r2SCAN meta-GGA gives Pd2AgAl3 (P4/mmm) (remark: metallic, and in good metals electrons carry most of the heat) a bulk-to-shear modulus ratio of 2.95, a longitudinal sound velocity of 5.31 km s⁻¹, a speed of sound (transverse waves) of 2.56 km s⁻¹, a v_m of 2.88 km s⁻¹, a θ_D of 350 K and a minimal lattice thermal conductivity (k_min) of 0.96 W/(m·K).
r2SCAN meta-GGA predicts that MgHfAgAu (F-43m) (remark: metallic, and in good metals electrons carry most of the heat) has a bulk-to-shear modulus ratio of 3.01, a longitudinal sound velocity of 3.91 km s⁻¹, a speed of sound (transverse waves) of 1.88 km s⁻¹, a v_m of 2.11 km s⁻¹, a θ_D of 238 K and a minimal lattice thermal conductivity (k_min) of 0.61 W/(m·K).
r2SCAN+rVV10 predicts that C8H23AgN2O5 (P-1) has a bulk-to-shear modulus ratio of 2.83, a longitudinal sound velocity of 3.70 km s⁻¹, a speed of sound (transverse waves) of 1.82 km s⁻¹, a v_m of 2.04 km s⁻¹, a θ_D of 302 K and a minimal lattice thermal conductivity (k_min) of 1.0 W/(m·K).
r2SCAN meta-GGA gives TbCl2F (C2/c) a bulk-to-shear modulus ratio of 2.48, a longitudinal sound velocity of 4.43 km s⁻¹, a speed of sound (transverse waves) of 2.27 km s⁻¹, a v_m of 2.54 km s⁻¹, a θ_D of 275 K and a minimal lattice thermal conductivity (k_min) of 0.66 W/(m·K).